| compound | space group | functional | principal EFG component V$_{zz}$ at the Pt site [×10²¹ V/m²] |
|---|---|---|---|
| In4 Pd3 Pt1 | R3 | DFT (r2SCAN) | 0.01 |